Simulation summary

Crystal & Space group & System & measured & Method & Remark & Result \\
\hline
PbBi₂ThSi₃O₁₂ & P2₁3, cubic & - & - & HSE06 hybrid DFT & - & calculated bandgap 5.6 eV \\
ScNb₂MoC₃H & R3m, rhombohedral & - & - & r2SCAN meta-GGA & - & formation energy per atom -0.5 eV/atom \\
Pb3MoO6 & C2/c & - & - & HSE06 hybrid DFT & - & calculated bandgap 3.2 eV \\
Li5Al10Nb3V2N20 & P21 & (10-3) surface & - & r2SCAN meta-GGA & - & ionization potential 4.7 eV \\
Ca2Sc3N4 & R-3m & spin-orbit: if heavy & - & phonons alone in r²SCAN, at 300 K & - & phonon contribution to the electrical resistivity at 300 K at the r2SCAN level, with any spin-orbit coupling (SOC) correction included 6.68 μΩ cm; conduction-electron mean free path at 300 K calculated with r2SCAN plus any correction for spin-orbit interaction 100.5 nm \\
Cu4ZrSe4 & R3m & - & - & HSE06 hybrid DFT & - & calculated bandgap 0.9 eV \\
Cu₃CrS₃ & R3̄, rhombohedral & - & - & r²SCAN+rVV10 & - & theoretical density 5.28 g/cm^3; E_hull (compound itself excluded from the hull) 83 meV per atom; cohesive energy per atom 4.09 eV/atom \\
Cu₅CdSn₂Te₄Se₄ & P4̄2m, tetragonal & - & - & isotropic Eliashberg theory in r²SCAN & - & r2SCAN-based critical temperature within the isotropic Migdal–Eliashberg formalism 0.0 K \\
TlPbTa₂O₅F₃ & P2₁/c, monoclinic & - & - & r2SCAN meta-GGA & - & formation energy per atom -2.7 eV/atom \\
triclinic CuWO₄ & - & - & - & r²SCAN+U & - & magnetic moment 0.0 μB/atom \\
Sr₂Pd & Pnma, orthorhombic & - & - & r2SCAN meta-GGA & - & formation energy per atom -0.4 eV/atom \\
Sc₂O & I4₁/amd, tetragonal & - & - & r2SCAN meta-GGA & - & bulk resistivity at room temperature 53 μΩ cm \\
GaGe₂Si₄As & R3m, rhombohedral & - & - & r2SCAN meta-GGA & - & cell volume per atom 21 Å³/atom \\
Ce₃N₄(100) surface & I4̄3d, cubic & - & - & r2SCAN meta-GGA & may be polar & surface formation energy 1.3 J/m² \\
NaTa₃Ir₃CuSnGeSb₂ & R3m, rhombohedral & temperature: 300 & - & Boltzmann equation in the hybrid HSE06 & - & average lattice thermal conductivity at 300 K from the Boltzmann transport equation (HSE06) 7.72 W m-1 K-1; mean relative phonon linewidth at 300 K (HSE06) 0.5 %; off-diagonal share of the lattice thermal conductivity at 300 K in an HSE06 BTE calculation 1.30 % \\
Lu₂PoS₂ & Immm, orthorhombic & - & - & HSE06 hybrid DFT & - & calculated smallest valence-to-conduction band separation at the same k-point 2.40 eV \\
Hf2TiSiO8 & I-4 & - & - & r2SCAN meta-GGA & - & formation energy per atom -3.5 eV/atom \\
Fe3GaTe2 & P63/mmc & - & - & r2SCAN meta-GGA & - & formation energy per atom -0.1 eV/atom \\
BaLa₂ZnS₅ & I4/mcm, tetragonal & - & - & r²SCAN's bands fitted to HSE06's (with spin-orbit coupling) & - & band gap used in the calculation (HSE06 with spin-orbit coupling) 2.33 eV \\
(NH₄)₂Pb₂BiTe₃F₃ & R3m, rhombohedral & - & - & HSE06 with spin-orbit coupling & - & overall weight of one spin axis in the CB-edge spin texture with the HSE06 hybrid functional 50 %; valley splitting energy at the top of the valence band with the HSE06 hybrid functional 0.000 meV; direct–fundamental bandgap difference ΔE_g in HSE06 with SOC 0.02 eV \\
BeSiO₃(102) surface & Aem2, orthorhombic & - & - & r2SCAN meta-GGA & - & surface formation energy 1.7 J/m² \\
Cs2Tl8LuAl9Ge10O40 & P-4 & - & - & HSE06 hybrid DFT & - & magnetic moment 0.0 μB/atom \\
La3NdNi2Ti2O12 & P-1 & - & - & r2SCAN meta-GGA & - & formation energy per atom -3.2 eV/atom \\
Mo2IrB3 & Cmcm & - & - & r²SCAN+rVV10 & - & magnetic moment 0.0 μB/atom \\
gamma-In₂Se₃ & - & temperature: 300 & In2Se3 (α1, hexagonal): thermal conductivity 1.05 W/(m K) (300 K, lattice part) & r²SCAN+rVV10 & - & lattice thermal conductivity along the c axis at 300 K (BTE, r2SCAN) 1.21 W m-1 K-1 \\
BaPdO₃ & P6₃/mmc, hexagonal & - & - & r²SCAN+rVV10 & - & cell volume per atom 14 Å³/atom \\
YNb₃O₆ & P6₃22, hexagonal & - & - & HSE06 hybrid DFT & - & calculated bandgap 2.2 eV \\
Cs₂CdTiO₄ & I4̄, tetragonal & - & - & r2SCAN meta-GGA & - & formation energy per atom -2.3 eV/atom \\
VRuSi & P63/mmc & (10-12) surface & - & r2SCAN meta-GGA & perhaps lowered by a distortion & surface formation energy 1.9 J/m² \\
SrFe₃PdSb₁₂ & R3̄, rhombohedral & temperature: 300 & - & Boltzmann equation in PET-MAD, on a structure that the potential relaxed and DFT didn't & - & average phonon thermal conductivity at 300 K from Boltzmann transport with an ML potential 7.13 W m-1 K-1; lattice thermal conductivity along the most conductive direction at 300 K from the Boltzmann transport equation with a machine-learned potential 7.84 W m-1 K-1; phonon thermal conductivity κ_ph in the direction where it is lowest, from the Boltzmann equation with an ML potential at 300 K 6.78 W m-1 K-1; max-to-min anisotropy ratio of the phonon thermal conductivity at 300 K from BTE calculations with a machine-learned force field 1.16; average isotopically pure lattice thermal conductivity at 300 K (BTE, machine-learning potential) 7.18 W m-1 K-1; average fractional linewidth Γ/ω at T = 300 K from the phonon BTE with an ML potential 0.69 % \\
Ba₂AsF₇ & P2₁/c, monoclinic & - & - & r²SCAN+rVV10 & - & magnetic moment 0.0 μB/atom \\
P & Cmc2₁, orthorhombic & - & P (red): formation enthalpy -17.6 kJ/mol (298.15 K) & HSEsol & - & formation energy per atom 0.0 eV/atom \\